Computed values

GeSnSiC3 in No. 1 was studied in r²SCAN (remark: doubtful: the cell and its end members may not have kept one structure), where its ΔE_mix vs. Cm GeSi2C3 and Cm GeSn2C3 equals 83.10 meV per atom.
Within GGA-PBEsol, Ge2Sn3SiC6 in P1 (remark: doubtful: the cell and its end members may not have kept one structure) is found to have a ΔE_mix vs. Cm GeSi2C3 and Cm GeSn2C3 of 81.12 meV per atom.